DFT results

C15 HfW2 (Fd-3m), Ti substituting for Hf, 1 in 8
functional: PET-OMAD-S (machine-learned potential)
ΔE_sub: 0.64 eV

GaS (R3m), sheet, 4 layers
functional: PBE0@PBE
E_vac − E_VBM: 6.50 eV
expt.: GaS (P63/mmc): ionisation energy 6.5 eV

MgHgZnS3 (P3m1), (11-20) surface, 4.0 Å film
functional: GGA-PBEsol
calculated VBM–CBM gap: 2.76 eV

(0 1 0)-oriented VTaO5 surface (P21/m, No. 11), slab thickness = 9.3 Å
functional: SevenNet-l3i5 (machine-learned potential)
surface energy σ: 0.64 J/m^2

ordered GaSb0.5As0.5 (P4mm, No. 99), nanosheet, 1L nanosheet
functional: PBE+D3(BJ)
remark: doubtful
near-Fermi-level density of states (DOS, window half-width ≈ 0.2 eV): 0.219 states/eV per atom

lanthanum dititanate pyrochlore, Ti-site Sb, 1 out of 8
functional: GGA-PBEsol
remark: doubtful: the moment doesn't fit the electron count, so bands are partly filled on this k-mesh
total spin magnetic moment of the cell: 0.542 μB
maximum spin magnetic moment on a single atom: 0.056 μB

InSbSeTe2 (R3m, No. 160), nanosheet, N = 2 layers
functional: r2SCAN+D3(BJ)
remark: doubtful
CBM depth below vacuum: 4.92 eV

orthorhombic CsPbBr3 (Pnma), (010) surface, 6.8 Å film
functional: SevenNet-0+D3(BJ) (machine-learned potential)
surface energy σ: 0.26 J/m^2

(1 0 0)-oriented Sn3Se2Te surface (Immm, No. 71), slab thickness = 8.7 Å
functional: GGA-PBEsol
CBM depth below vacuum: 3.83 eV

Mg6TeSeO12 (R-3, No. 148)
functional: GGA-PBEsol
mass density: 4.210 g/cc
mean nearest-neighbor separation: 1.914 Å
length of lattice vector a: 8.494 Å
unit-cell edge length c: 10.31 Å
average distance between Te and its 6 nearest neighbours: 1.920 Å
average distance between Se and its 6 nearest neighbours: 1.819 Å

AlInGa2O6 (R3)
functional: SevenNet-0+D3(BJ) (machine-learned potential)
isotropic shear modulus μ (Hill approximation): 80.09 GPa
isotropic Young's modulus in the Voigt–Reuss–Hill (VRH) scheme: 211.0 GPa
Γ-point frequency of the computational cell's topmost phonon branch: 660.9 cm-1
νH: 0.317
longitudinal acoustic velocity (polycrystalline average): 6.986 km s⁻¹
S-wave velocity of the polycrystalline material: 3.614 km s⁻¹

(11-20)-oriented Ga2NP surface (R3m, No. 160), slab thickness = 5.3 Å
functional: GGA-PBE
E_vac − E_VBM: 5.19 eV

AlInO3 (R3c, No. 161), In-site Pb, 1 out of 8
functional: LAK
remark: doubtful
calculated widest band gap in the vicinity of the Fermi level: 1.224 eV

Pt2S3Te (P3m1), neutral Pt vacancy (next to 3 S and 3 Te), 24-atom cell
functional: vdW-DF-C09
near-Fermi-level density of states (DOS, window half-width ≈ 0.4 eV): 0.298 states/eV per atom

(11-20)-oriented PtCs2C2 surface (P-3m1, No. 164), slab thickness = 11.5 Å
functional: LDA
CBM depth below vacuum: 1.40 eV

Ti5VC6 (C2/m)
functional: GGA-PBEsol
softest optical mode frequency at q = 0 (negative if unstable): 241.2 cm-1

RbAu4In2 (I4/mcm), neutral In-on-Au antisite, 28-atom cell, from the pure elements
functional: GGA-PBEsol
defect formation energy: 0.14 eV

(1 1 0)-oriented zinc-blende Si0.5Ge0.5 surface (F-43m, No. 216), H-terminated 11.9 Å slab
functional: LDA
E_vac − E_VBM: 4.27 eV

Sc2PBr3 (P4/mmm), neutral H interstitial, 24-atom cell
functional: GGA-PBE
maximum displacement of a host atom from its unrelaxed position: 0.142 Å

(0 1 0)-oriented ZrHfCo4Si4 surface (C2/m, No. 12), slab thickness = 5.5 Å
functional: PET-OMat-S (machine-learned potential)
surface energy σ: 2.43 J/m^2

(1 1 0)-oriented TiNb4N5 surface (I4/mmm, No. 139), slab thickness = 6.6 Å
functional: r²SCAN
work function φ: 2.90 eV

AgLiF2 (Pmn21, No. 31)
functional: LDA
remark: doubtful: it includes the strain energy of another functional's geometry
ΔHf: -1.94 eV/atom

GaMnGe (P4/nmm, No. 129), Mn-site Ti, doped with 25% titanium
functional: GGA-PBE
length of lattice vector a: 3.963 Å
unit-cell edge length c: 6.073 Å
mean dopant–neighbour distance over the 12 closest atoms: 2.706 Å
lattice volume change on a per-atom basis: 4.334 %

NbTaLi2O6 (R3, No. 146), neutral vacant Nb site, vs. pure elements, 40 atoms/cell
functional: SevenNet-l3i5 (machine-learned potential)
defect formation energy: 16.36 eV